DFT results

* Nb2VN3 [P-6m2], +2.4% biaxial strain in the (0001) plane: r²SCAN V/N 10.6 Å³ per atom
* monoclinic MnFePt [Cm]: PBE mean bond length between the Pt site and its 12 nearest neighbours 2.699 Å